Calculated properties

Calculations on the Cl interstitial (Cl_i) in gallium aluminum nitride (GaAl7N8) [Cm, No. 8] (ordered alloy, elemental reference states for all atomic chemical potentials) with rev-vdW-DF2 with HSE06 band edges (remark: a lower state may be missing; not checked against measurements) yield a defect formation energy E^f for a mid-gap Fermi level of 6.59 eV and an equilibrium charge state for a mid-gap Fermi level of 1 e.